First-principles data

the orthorhombic La4CoO8 (111) surface in Cmmm, No. 65 was studied in DFT-r2SCAN, where its γ_surf equals 0.87 J/m^2.